DFT results

Task: estimate the r²SCAN+D3(BJ) result for BaVI4 (space group P2/m).
Answer: density 4.694 g/cm³, mean distance to the nearest neighbour 2.996 Å, lattice constant a 6.845 Å, lattice constant b 4.407 Å, lattice constant c 8.172 Å and mean distance from the Ba site to its 6 nearest neighbours 3.400 Å

Task: estimate the HSE03 result for Ba6MgHg (space group I4/mmm) (remark: without LO-TO splitting).
Answer: highest zone-center phonon 146 cm⁻¹

Q: What does GFN1-xTB (tight binding) give for In2Ga3P5 (space group Cm)?
A: The volume is 23.6 Å³ per atom.

Q: What does r²SCAN+rVV10 give for W2Ru5Co (space group Amm2)?
A: The density of states within about 0.2 eV of the Fermi level is 0.832 states/eV per atom.

Task: estimate the PET-OMAD-S (machine-learned potential) result for Co4Ga3Sn (space group P4/mmm) (+1.5% uniaxial strain along [100], other dimensions held).
Answer: energy relative to the unstrained cell 1.994 meV/atom and uniaxial stress, positive in tension 3.330 GPa

Q: What does r2SCAN give for Zn4SSeTe2 (space group C2/m)?
A: The formation energy is -0.37 eV per atom.

Task: estimate the BEEF-vdW result for In3AlAs2Sb2 (space group P-4m2) (+2.4% axial strain in the [100] direction).
Answer: volume 32.1 Å³ per atom

Q: What does HSE06 give for Ba2PdS (space group R-3m)?
A: The volume is 33.9 Å³ per atom.